Calculated properties

Crystal; Space group; Case; Theory; Remark; Result
Zr₆SiSb₂; P6̄2m, no. 189; (101̄0) surface, 13.0 Å film; optPBE-vdW; -; D(E) averaged from about 0.2 eV below to about 0.2 eV above EF 0.833 states/eV per atom
TaRuCo2; I4/mmm; (100) surface, 9.2 Å film; DFT-r2SCAN; -; D(E) averaged from about 0.2 eV below to about 0.2 eV above EF 1.177 states/eV per atom
TaWMo₂; P4/mmm, no. 123; (110) surface, 9.0 Å film; DFT (LDA); -; D(E) averaged from about 0.2 eV below to about 0.2 eV above EF 0.775 states/eV per atom
Ca₂AlF₈; C2/m, no. 12; (100) surface, 13.1 Å film; DFT (LDA); -; D(E) averaged from about 0.2 eV below to about 0.2 eV above EF 0.898 states/eV per atom
CoNiCu; P4/nmm; (100) surface, 6.2 Å film; SCAN+rVV10; -; "D(E) averaged from about 0.2 eV below to about 0.2 eV above EF 0.682 states/eV per atom; spin polarization near the Fermi level -57.12 %; largest single-site spin moment (m_max) 2.021 Bohr magnetons"
SrCaGa2; Amm2; (010) surface, 8.2 Å film; DFT-PBEsol; -; D(E) averaged from about 0.2 eV below to about 0.2 eV above EF 0.645 states/eV per atom
Zr₅FeZn₄; P4/mmm, no. 123; -; DFT-HSE06; -; "D(E) averaged from about 0.2 eV below to about 0.2 eV above EF 0.313 states/eV per atom; spin polarization near the Fermi level 4.25 %; largest single-site spin moment (m_max) 2.364 Bohr magnetons"
HfZrMo; I4mm, no. 107; (100) surface, 5.0 Å film; DFT-r2SCAN; -; D(E) averaged from about 0.2 eV below to about 0.2 eV above EF 1.241 states/eV per atom
RhCo₃Ni₂; P3m1, no. 156; (112̄0) surface, 7.6 Å film; DFT-PBEsol; -; "D(E) averaged from about 0.2 eV below to about 0.2 eV above EF 1.333 states/eV per atom; spin polarization near the Fermi level -60.32 %; largest single-site spin moment (m_max) 1.991 Bohr magnetons"
LaTiGe; P4/nmm, no. 129; (100) surface, 10.3 Å film; HSE12s; -; "D(E) averaged from about 0.2 eV below to about 0.2 eV above EF 0.523 states/eV per atom; spin polarization near the Fermi level -41.13 %; largest single-site spin moment (m_max) 1.121 Bohr magnetons"
BaIr₂Sn₂; I4/mmm, no. 139; (100) surface, 4.4 Å film; DFT-PBEsol; -; D(E) averaged from about 0.2 eV below to about 0.2 eV above EF 0.765 states/eV per atom
Nb2CN; Cmc21; (110) surface, 8.2 Å film; DFT-r2SCAN; -; D(E) averaged from about 0.2 eV below to about 0.2 eV above EF 0.494 states/eV per atom
Mg₃Au₂In; Pmc2₁, no. 26; (110) surface, 11.9 Å film; TM; doubtful; D(E) averaged from about 0.2 eV below to about 0.2 eV above EF 0.357 states/eV per atom
Pd6CuAl2; Fmmm; (100) surface, 4.0 Å film; HSE12s; doubtful; D(E) averaged from about 0.2 eV below to about 0.2 eV above EF 0.389 states/eV per atom
Rh₂CoSn; I4/mmm, no. 139; (100) surface, 6.0 Å film; MS1; -; "D(E) averaged from about 0.2 eV below to about 0.2 eV above EF 0.717 states/eV per atom; spin polarization near the Fermi level -22.56 %; largest single-site spin moment (m_max) 2.149 Bohr magnetons"
YHfNi₂Al₄; Amm2, no. 38; (010) surface, 4.1 Å film; DFT-r2SCAN; -; D(E) averaged from about 0.2 eV below to about 0.2 eV above EF 0.802 states/eV per atom